According to r²SCAN, GeO4Si (space group P3_121) has a largest Pockels coefficient of 0.70 pm/V, a largest n3r of 2.96 pm/V and a largest n3r over the permittivity along the field of 0.58 pm/V.